Calculated properties

formula & system & method & remark & transition-state destabilisation relative to the clean surface, both energies referenced to the gas (positive = less stable) [eV] \\
\hline
reaction Ru(dmbd)(CO)3* → Ru(CH3C(CH2)C(CH2)CH2)(CO)3* + H* on Ru(10-15) precovered with 5.9 O per nm² & 1.69 nm² cell, dmbd: 2,3-dimethylbutadiene & RPBE//rev-vdW-DF2 & the barrier may be too high, as the path starts above the reactants' lowest state; the layer rearranges into a higher form than its reference, and a lower one may exist; the search may have missed a lower arrangement of the layer; the clean surface was searched harder than the layer; it binds differently on the clean surface & 2.49 \\
the reaction SiCl4* → SiCl3* + Cl* on Si-terminated Mo3Si(110) precovered with 5.9 I per nm² & 1.35 nm² cell & r2SCAN+rVV10//rev-vdW-DF2 & the same calculation in rev-vdW-DF2 missed its lab check on clean surfaces' barriers; the layer rearranges into a higher form than its reference, and a lower one may exist; DFT didn't follow the whole path; the clean surface's value is doubtful & 2.67 \\
*Co(CH2CHCH2)(CO)3 → *Co(CO)3 + *CH2CHCH2 on CoSi(100) (Co/Si-terminated, Si precoverage 14.1 nm⁻²) & 1.56 nm² cell & rev-vdW-DF2 & this method missed its lab check on clean surfaces' barriers; the barrier may be far too high, as the path may not begin at the reactant's lowest pose; the surface itself rearranges; DFT didn't follow the whole path; it binds differently on the clean surface & 1.09 \\
reaction SiCl4* → SiCl3* + Cl* on Si-terminated PtSi(011) (axes b < a < c) precovered with 3.8 PF3 per nm² & 1.58 nm² cell & r2SCAN+rVV10//rev-vdW-DF2 & the same calculation in rev-vdW-DF2 missed its lab check on clean surfaces' barriers; the layer has a lower arrangement that the search missed; the barrier may be too high, as the path starts above the reactants' lowest state; the surface itself rearranges; the layer rearranges into a higher form than its reference, and a lower one may exist; it binds differently on the clean surface & 0.68 \\
Ni(CH2CHCH2)(ad) → Ni(CH2CHCH)(ad) + H(ad) on Al/Ni-terminated NiAl(110) precovered with Al(CH3) at 6.4 × 10¹⁴ cm⁻² & 0.94 nm² cell & r2SCAN+rVV10//rev-vdW-DF2 & the same calculation in rev-vdW-DF2 missed its lab check on clean surfaces' barriers; the layer rearranges into a higher form than its reference, and a lower one may exist; it binds differently on the clean surface & 0.16 \\
IrF6(ad) → IrF5(ad) + F(ad) on Al/Ir-terminated IrAl(110) precovered with CH3 at 6.8 × 10¹⁴ cm⁻² & 1.02 nm² cell & RPBE//rev-vdW-DF2 & the saddle has no imaginary mode on a rigid slab; it binds differently on the clean surface & 1.08 \\
the reaction N2O* → N2* + O* on Rh(111) precovered with 9.9 O per nm² & 1.01 nm² cell & optB88-vdW//rev-vdW-DF2 & the same calculation in rev-vdW-DF2 missed its lab check on clean surfaces' barriers; the barrier may be far too high, as the path may not begin at the reactant's lowest pose; the layer rearranges into a higher form than its reference, and a lower one may exist; the search may have missed a lower arrangement of the layer; it binds differently on the clean surface & 1.24 \\
the reaction SiH3N(CH3)2* → SiH2N(CH3)2* + H* on Si-terminated IrSi(011) (axes b < a < c) precovered with 3.8 PF3 per nm² & 1.57 nm² cell & rev-vdW-DF2 & this method missed its lab check on clean surfaces' barriers; the layer rearranges into a higher form than its reference, and a lower one may exist; the clean surface's value is doubtful & 1.08 \\
the reaction Ni(acac)2* → Ni(CH3C(O)CHC(CH2)O)(acac)* + H* on Ni/Si-terminated NiSi(111) precovered with 3.9 CH3 per nm² & 1.54 nm² cell, acac: acetylacetonate & optB88-vdW//rev-vdW-DF2 & the same calculation in rev-vdW-DF2 missed its lab check on clean surfaces' barriers; it binds differently on the clean surface & 1.60 \\
reaction Ir(hfac)(CO)2* + H* → Ir(CO)2* + Hhfac* on Ir(211) precovered with 5.5 H per nm² & 1.82 nm² cell, Hhfac: hexafluoroacetylacetone (enol), hfac: hexafluoroacetylacetonate & r2SCAN+rVV10//rev-vdW-DF2 & the same calculation in rev-vdW-DF2 missed its lab check on clean surfaces' barriers; the clean surface's value is doubtful; the clean surface's cell may differ in width & 1.14 \\
reaction MoO2(acac)2* → MoO2(acac)* + acac* on Mo(110) precovered with 14.3 Zn per nm² & 1.75 nm² cell, acac: acetylacetonate & RPBE//rev-vdW-DF2 & DFT didn't follow the whole path; it binds differently on the clean surface & 3.87 \\
fragmentation of surface-bound Al(CH3)3 into surface-bound Al(CH3)2 and CH3 on aluminum-terminated Al3Ta(110) with 17.2 predeposited aluminum atoms per square nanometer & 1.4 nm² cell & r2SCAN+rVV10//rev-vdW-DF2 & the same calculation in rev-vdW-DF2 missed its lab check on clean surfaces' barriers; the surface itself rearranges; the clean surface was searched harder than the layer; it binds differently on the clean surface; the clean surface's value is doubtful & 0.60 \\